Task: estimate the rev-vdW-DF2 result for the reaction HCl* → Cl* + H* on Si-terminated PtSi(011) (axes b < a < c) precovered with 10.1 Si per nm² (1.58 nm² surface supercell).
Answer: Cl-H distance in the transition state (breaking bond) 1.50 Å, magnitude of the transition state's imaginary frequency (rigid slab) 213 cm-1, net Bader charge on the adsorbate in the transition state -0.29 e and zero-point correction to the forward barrier -0.07 eV

Task: estimate the rev-vdW-DF2 result for CH3CH(CH3)OH* → CH3CH(CH2)OH* + H* on Ru(0001) precovered with 9.8 O/nm² (1.02 nm² surface supercell) (remark: this method missed its lab check on clean surfaces' barriers; the barrier may be too high, as the path starts above the reactants' lowest state).
Answer: activation barrier from the adsorbed reactant 0.99 eV and energy of the transition state less that on the clean surface, both relative to the gas 0.07 eV

Task: estimate the B3LYP-D4/C-PCM with no outer waters result for the aqueous [CoBr(H2O)5]²⁺ ion (octahedrally coordinated, singlet spin state) (remark: a species may have a lower form).
Answer: highest harmonic wavenumber 3777 cm-1

Q: What does r²SCAN+rVV10 give for the band of the antisymmetric Hf-O stretch of O bonded to C and two Hf (mixed with the symmetric Hf-O stretch of OH bonded to two Hf; one mode per cell) at the reacting site after the step O-H* + Hf(OMe)4 → O-Hf(OMe)3* + MeOH on hydroxylated m-HfO2(-111) with 2.3 terminal and 2.3 bridging OH groups per nm² (1.3 nm² supercell) (remark: such values missed their lab check in r2SCAN+rVV10; the product may have lower forms; less sure, as it couples to atoms that were held)?
A: The harmonic wavenumber is 483 cm-1 and the harmonic wavenumber with D in place of H is 467 cm-1.

Q: What does LAK on r²SCAN geometries give for an In atom (with a share of the trapped electrons; neighbours O at 2.18, 2.19, 2.22, 2.31 and 2.49 Å; nearest metal Ga at 2.79 Å; 4.82 Å from the defect) at an O vacancy holding one H (charge -1; as H on metal; the missing O was bonded to 1 In and 2 Ga; nearest metals Ga at 1.7 Å, In at 2.0 Å, Ga at 3.0 Å, Ga at 3.5 Å and Ga at 3.5 Å) in amorphous In-Ga oxide (In:Ga = 1:1) (remark: such values missed their lab check, which had only other elements; a learned potential made the glass; it may ionize in a larger cell; metals trap two of the electrons, and in HSE06 such forms are almost never as stable as charge +1; includes a lasting rearrangement of the glass)?
A: The quadrupole coupling C_Q of ¹¹⁵In is -202 MHz and the field-gradient asymmetry η is 0.54.

Task: estimate the r²SCAN+rVV10 result for the band of the rock of SiH3 bonded to O (mixed with the skeletal bend at SiH3 bonded to O; 2 modes per cell) at the reacting site before the step O-SiH3* + H2O → O-SiH2(OH)* + H2 (earlier: SiH3(NiPr2) binds at O-H and loses NiPr2 as HNiPr2) on amorphous InGaZnO4 with 6.9 OH per nm² (1.2 nm² cell) (remark: not checked against measurements; one small patch, and a learned potential made the glass).
Answer: infrared intensity (per cell, field normal to the surface) 30 km/mol

Task: estimate the harmonic transition-state theory on optB88-vdW//rev-vdW-DF2 result for the elementary step Si3H8* → SiH3SiH2* + SiH3* on the Co/Si termination of CoSi(100) in the presence of 13.7 preadsorbed Si atoms/nm² (1.17 nm² surface supercell) (remark: the same calculation in rev-vdW-DF2 missed its lab check on clean surfaces' barriers).
Answer: log10 of the forward rate constant in s⁻¹ (200 °C) 0.9, log10 of the forward rate constant in s⁻¹ (300 °C) 2.9, log10 of the forward rate constant in s⁻¹ (400 °C) 4.3, log10 of the backward rate constant in s⁻¹ (300 °C, per site at unit coverages) -7.9 and log10 of the reaction probability per collision from the gas (300 °C) -7.9

Q: What does r²SCAN+rVV10 give for the reaction GeH4(g) → GeH3* + H* (dissociative adsorption; GeH3 goes to the C atom and H to the Si atom) at two bonded surface atoms (bare Si and bare C) on 4H-SiC(11-20) with all other surface sites terminated by H (1.07 nm² surface cell) (remark: its k-points omit Γ, so the gap may be too wide)?
A: The highest occupied level of the slab (before the step, relative to vacuum) is -5.06 eV and the lowest unoccupied level of the slab (before the step, relative to vacuum) is -3.04 eV.

Task: estimate the r2SCAN result for a nearest-neighbor Zr_Si–As_Si pair in low quartz (silicon dioxide) (μ_tot(q = 0) = 1 μB, μ_tot(q = -1) = 0 μB) (remark: one charge is never the lowest (negative U); such values missed their lab check).
Answer: relaxation energy (charge 0, from the geometry of charge -1) 1.57 eV, Huang Rhys factor (charge 0, from the geometry of charge -1) 67, effective phonon energy (charge 0, along the 0/-1 configuration coordinate) 19 meV, relaxation energy (charge -1, from the geometry of charge 0) 1.97 eV, Huang Rhys factor (charge -1, from the geometry of charge 0) 77 and effective phonon energy (charge -1, along the 0/-1 configuration coordinate) 22 meV

Q: What does HSE06 (relaxed in HSE06) + transition-state theory with r²SCAN prefactors give for fluorine substituting for oxygen in amorphous indium zinc oxide with In:Zn = 5:1 (average over sites) (remark: a learned potential made the glass; not checked against measurements; a lower hop is often missed; one hop doesn't show how mobile it is)?
A: The log10 of the lowest-barrier hop's rate per second (charge +1, F moves to another place, at 100 °C) is -8.4, the log10 of the lowest-barrier hop's rate per second (charge +1, F moves to another place, at 250 °C) is -2.4 and the log10 of the lowest-barrier hop's rate per second (charge +1, F moves to another place, at 400 °C) is 1.0.

Q: What does HSE06 on r²SCAN geometries give for an O atom (bonded to 1 In and 2 Ga; 3.98 Å from the defect) at interstitial H (charge +1; as a hydroxyl; nearest metals In at 2.6 Å, Ga at 2.6 Å, In at 2.7 Å, In at 2.8 Å and In at 3.5 Å) in amorphous In-Ga oxide (In:Ga = 2:1) (remark: such values missed their lab check; a learned potential made the glass)?
A: The quadrupole coupling C_Q of ¹⁷O is 6.37 MHz.

Q: What does r2SCAN give for the (100) face of iridium dioxide (IrO2) in P42/mnm, #136 (tetragonal rutile structure, 18.0 Å slab cleaved where the atomic layers lie 0.53 Å apart, both surfaces ending in O atoms, optimized (1×1) geometry) (remark: r2SCAN probably overstates the clean faces' magnetism)?
A: The work function is 6.02 eV.